First-principles data

According to r2SCAN+rVV10, a top Ni atom (originally bonded to 5 Cl) carrying 2 PMe3 on NiCl2(10-14) (1.44 nm² cell) (remark: another spin state is close in energy) has a Bader charge of the Ni atom of 0.51 e, a total Bader charge of the ligands of 0.81 e, an outward displacement of the Ni atom of 2.04 Å, a length of the Ni atom's shortest bond to the surface of 2.24 Å and a number of the Ni atom's remaining bonds to the surface of 2.